DFT results

SevenNet-l3i5 (machine-learned potential) gives SnCoTi (space group Pnma) an E_f of -0.5 eV per atom.

r²SCAN gives GaMn2Mo (space group P4/mmm) (remark: doubtful) an E_f of -0.1 eV per atom.

PET-OMAD-S (machine-learned potential) gives Al3Au2AgSc3 (space group P31c) an E_f of -0.7 eV per atom.

PBEsol gives AlNbO4 (space group P21212) an E_f of -2.9 eV per atom.

PBEsol predicts that Fe13InGa2 (space group Amm2) has an E_f of 0.0 eV per atom.

PBEsol predicts that BeZn3Se3S (space group R3m) has an E_f of -0.7 eV per atom.

SevenNet-0 (machine-learned potential) predicts that Cs2RhF6 (space group P-3m1) has an E_f of -2.2 eV per atom.

SevenNet-l3i5 (machine-learned potential) gives BaAg2VSe4 (space group I222) an E_f of -0.8 eV per atom.

PET-OMAD-S (machine-learned potential) gives InAl4LiS4Se4 (space group P-42m) an E_f of -0.9 eV per atom.

LDA gives SnZrS2Se2 (space group Cm) (remark: doubtful: it includes the strain energy of another functional's geometry) an E_f of -0.9 eV per atom.

PBEsol predicts that CoNiIn6 (space group Pmn21) has an E_f of -0.1 eV per atom.

r²SCAN predicts that ordered Ta0.25Nb0.75Ni (space group I4mm) has an E_f of -0.2 eV per atom.